1. pristine MgO (100) facet, F atom (bonded to 5 Mg of the surface) of reacted CF2 (split into CO (with O from the slab, on Mg) and 2 × F (on Mg)), coverage 0.71 per nm²: PBEsol ΔSCF on r2SCAN+rVV10 geometries (remark: its lab check passed, but had no case like this; other products may be lower) F 1s core ionization energy (relative to the vacuum level of the surface with no adsorbate, calibrated using one experimental peak) 690.17 eV
2. Si(100)-(2×1), with one OH and one H on each dimer, and every OH on the same side of the row, F atom (bonded to B; one of 3 alike) of intact adsorbed BF3, coverage 0.85 per nm²: r2SCAN ΔSCF on r2SCAN+rVV10 geometries (remark: its lab check passed, but had no case like this) F 1s core ionization energy (relative to the vacuum level of the surface with no adsorbate, calibrated using one experimental peak) 690.47 eV